DFT results

C3Si3N8 (P-6) by WC → calculated lowest direct bandgap 2.397 eV
AgBiSr2 (Fm-3m) by HSE12s (remark: doubtful: the gap is so narrow that the bands may be crossed or inverted) → calculated lowest direct bandgap 0.054 eV